First-principles data

[LDA] TaFe4In in F-43m: density of states within about 0.4 eV of the Fermi energy = 1.009 states/eV per atom, DOS spin polarization near EF = -12.69 %, maximum local spin moment = 1.581 μ_B